Calculated properties

Formula & Symmetry & System & Method & Remark & Result \\
\hline
Au(111) + 6.9 F/nm² (adsorbed on the bare surface) & - & removal of one surface atom as AuF3(g), 0.87 nm² slab cell & rev-vdW-DF2//r2SCAN+rVV10 & not checked against measurements; a rebuilt layer, which a real surface needn't reach; an upper bound & minimum removal energy over the sites sampled, any ligands coming from the surface 2.94 eV \\
SiH2I2* → SiHI2* + H* on F-precovered, Si-terminated tetragonal WSi2(112) (14.5 F/nm²) & - & slab cell with a surface area of 1.24 nm² & harmonic transition-state theory on RPBE//rev-vdW-DF2 & the surface itself rearranges; the layer rearranges into a lower form than its reference; the layer has a lower arrangement that the search missed; counts from the reactant's rearranged layer; may include a further rebuilding of the surface; only an estimate, as no saddle converged; the reactant is unbound in this method, so this means little & decadic logarithm of the forward rate coefficient in s⁻¹ at 200 °C -10.0; decadic logarithm of the forward rate coefficient in s⁻¹ at 300 °C -5.9; decadic logarithm of the forward rate coefficient in s⁻¹ at 400 °C -3.1 \\
monoclinic (P21/c) ZrO2 with Sn on 6.25% of the cation sites & - & clamped to the polar phase's (111) plane at -2% biaxial strain, in its own lowest orientation, one quasi-random Zr30Sn2O64 cell & HSE06 on r2SCAN+rVV10 geometries & not checked against measurements; the monoclinic phase is strongly distorted & energy relative to the polar orthorhombic Pca2_1 film -30.8 meV per formula unit \\
protonolysis reaction NiCl2(g) + PH3(g) → Ni(PH2)Cl(g) + HCl(g) & - & - & ωB97X-D3(BJ) & - & distance between the Ni and Cl atoms of the reacting bond in the first reactant 2.07 Å; Mayer bond order of the first reactant's reacting nickel–chlorine bond 1.15; atomic charge of Ni in the first reactant from Hirshfeld population analysis 0.41 e; length of the hydrogen–phosphorus bond that reacts in the second reactant 1.42 Å; Mayer bond order of the reacting H-P bond in the second reactant 0.98 \\
amorphous oxide of In and Ga in the atomic ratio 1:2 & - & Ga atom (bonded to 6 O; 3.80 Å from the defect) at interstitial H (charge -1; as a hydroxyl; nearest metals Ga at 2.3 Å, Ga at 2.5 Å, Ga at 2.5 Å, Ga at 2.6 Å and In at 3.0 Å) & r²SCAN & such values missed their lab check; a learned potential made the glass; metals trap two of the electrons, and in HSE06 such forms are almost never as stable as charge +1; includes a lasting rearrangement of the glass & gallium-71 quadrupolar coupling C_Q -11.0 MHz; η (EFG) 0.45 \\
bare (100)-oriented germanium surface with asymmetric dimers in a primitive (2×2) pattern & - & surface Ge atom (bonded to 3 Ge, and to Ru of the adsorbate; 0.5 Å below the adsorbate-free surface's top heavy atom; one of 2 alike) beside intact adsorbed Ru(EtCp)2, surface coverage 0.78 nm⁻² & r2SCAN ΔSCF on r2SCAN+rVV10 geometries & its lab check passed, but had no case like this; partly dissociated, with a bond stretched by over 18%; a 3p hole stands in for the 3d one & Ge 3d5/2 core ionization energy (relative to the vacuum level of the surface with no adsorbate, calibrated using one experimental peak) 33.69 eV; ΔE_B(Ge 3d5/2) relative to the substrate line -0.11 eV; initial-state part of BE(Ge 3d5/2) − BE(substrate Ge 3d5/2) 0.07 eV; relaxation contribution to the Ge 3d5/2 chemical shift with respect to the substrate peak -0.18 eV \\
amorphous oxide of Ga and Zn in the atomic ratio 1:1 & - & Ga atom (bonded to 5 O; 3.01 Å from the defect) at interstitial H (charge -1; as a hydroxyl; nearest metals Zn at 2.5 Å, Ga at 2.6 Å, Ga at 2.6 Å, Zn at 2.7 Å and Zn at 2.9 Å) & r²SCAN & such values missed their lab check; a learned potential made the glass; metals trap two of the electrons & gallium-71 quadrupolar coupling C_Q 18.7 MHz; η (EFG) 0.41 \\
baddeleyite (ZrO2) & - & substitutional scandium on the zirconium site adjacent to substitutional tantalum on the zirconium site, charge -1, spin 1/2, about C1 symmetry, nucleus: Ta with 7 O at 2.02 to 2.24 Å, part of the defect and with the most spin & r2SCAN on HSE06 geometries & - & net unpaired spin inside the atomic Voronoi polyhedron 0.587 electrons \\
OH-terminated α-cristobalite SiO2(101) with 4.9 single Si-OH groups per nm² & - & band of the symmetric Mo-Cl stretch of Cl bonded to Mo (one mode per cell) at the reacting site before the step O-MoCl4* + SiH4 → O-MoHCl3* + SiH3Cl (earlier: MoCl5 binds at O-H and loses Cl as HCl), 1.6 nm² per periodic cell & PBEsol & not checked against measurements & IR intensity per cell with the field normal to the surface 22 km/mol \\
hexagonal Re & P6_3/mmc, no. 194 & osmium diffusion by exchange with a vacancy, occupying the Re lattice site, associated with a missing Re atom & optB86b-vdW on r2SCAN geometries & not checked against measurements & barrier to long-range 3D migration 2.20 eV; E_saddle,max (solute hops) − E_min (solute–vacancy pair) 2.20 eV; vacancy–solute binding energy, positive for attraction 0.03 eV \\
amorphous multicomponent oxide with In, Ga and Zn cations in a mole ratio of 2:3:1 & - & H atom (neighbours Zn at 1.69 Å (which has 4 O), In at 1.91 Å (4 O); nearest O at 2.51 and 2.69 Å) at an O vacancy holding one H (charge -1; as H on metal; the missing O was bonded to 1 In, 1 Ga and 1 Zn; nearest metals In at 1.8 Å, Zn at 2.1 Å, Ga at 2.3 Å, In at 3.2 Å and In at 3.3 Å) & HSE06 on r2SCAN geometries & such values missed their lab check, which had only other elements; a learned potential made the glass; it may ionize in a larger cell; metals trap two of the electrons, and in HSE06 such forms are almost never as stable as charge +1; includes a lasting rearrangement of the glass & ²H quadrupolar coupling constant (C_Q) 0.062 MHz; η (EFG) 0.26 \\
α-GaN & - & substitutional boron on the gallium site adjacent to the nitrogen self-interstitial, charge +2, Cs symmetry, local vibrational mode: the 10th highest of 11, in a phonon gap & r²SCAN & - & modal KE fraction (N neighbour, 1.46 Å from defect B) 0.56; fraction of the mode's kinetic energy localized on the defect's B atom 0.22; modal KE fraction (N neighbour, 1.47 Å from defect B) 0.04; modal KE fraction (N neighbor, 1.40 Å from defect N) 0.03; inclination to the c axis of the motion of the boron atom in the defect 88 degrees \\
silicon (111) surface terminated with one CH3 group per outermost atom & - & band of the antisymmetric C-H stretch of CH3 bonded to Si (18 modes per cell), 1.2 nm² per periodic cell & PBEsol & not checked against measurements & IR intensity per cell with the field normal to the surface 0.0 km/mol \\
interstitial O in amorphous In-Ga-Zn oxide (In:Ga:Zn = 4:2:3) & - & at a site where it rests at charge 0 as a peroxide ion, with O bonded to In at 2.14 Å, In at 2.25 Å, In at 2.34 Å, and O bonded to In at 2.15 Å & HSE06 & a learned potential made the glass; not checked against measurements, and a related check on crystals missed; a single hole may be bound too weakly; one site in one model & acceptor level (−/0) below E_c 0.23 eV; acceptor level (−/0) above E_v 1.97 eV \\
gaseous Pt(CO)3(NMe3)⁻ & - & doublet, in loosely held pieces, anion of: tricarbonyl(trimethylamine)platinum & ωB97X-D3(BJ) & - & Hirshfeld charge on Pt -0.01 e; Hirshfeld ρ_s(Pt) 0.17 \\
amorphous multicomponent oxide with In, Ga and Zn cations in a mole ratio of 1:4:1 & - & Ga atom (bonded to 5 O; 3.70 Å from the defect) at an O vacancy holding one H (charge -1; as H on metal; the missing O was bonded to 3 Ga; nearest metals Ga at 1.7 Å, Ga at 1.7 Å, Ga at 1.7 Å, Ga at 3.5 Å and Ga at 3.7 Å) & r²SCAN & not checked against measurements; a learned potential made the glass; metals trap two of the electrons, and in HSE06 such forms are almost never as stable as charge +1; without the cell's charged background, about 0.2 eV higher per unit of positive charge; with the core hole its sign may differ & initial-state chemical shift of the Ga 1s binding energy from its mean in the defect-free film -0.37 eV; initial-state Ga 1s core-level shift (CLS) from the same atom's binding energy in the pristine structure -0.41 eV \\